{"formula": "atomic hydrogen adsorbed on ruthenium (0001) with oxygen preadsorbed at 7.9 atoms/nm²", "case": "1.02 nm² cell", "xc": "rev-vdW-DF2", "shortest interfacial H–Ru bond, adsorbate H to surface Ru [Å]": 1.89}